We ran DFT-LDA on a Sb substitutional on W in ordered W0.25Mo0.75N (space group P-3m1) (site fraction 1/4) and found that its density of states within about 0.4 eV of the Fermi level is 0.384 states/eV per atom.

When a Bi substitutional on Zn in ZnSiPAs (space group R3m) (site fraction 1/7) is calculated with rev-vdW-DF2, the density of states within about 0.4 eV of the Fermi level is 0.318 states/eV per atom.